[r²SCAN+rVV10, from the optical spectrum] Cs3Pt2Ge2Br (Cmcm), wavelength: 633, thickness: 10: ωp,intra = 2.52 eV
[isotropic Eliashberg theory in r²SCAN] SrPtCd (Pnma): isotropic Eliashberg Tc (r2SCAN) = 0.0 K
[rev-vdW-DF2] Ge2BrCl7 (R3m): magnetic moment = 0.00 μ_B/atom
[a learned potential, Reuss's bound at 300 K, on a structure that the potential relaxed and DFT didn't] HoPd6Ge3 (P-6m2): Reuss bulk modulus at 300 K from a machine-learning interatomic potential = 137.2 GPa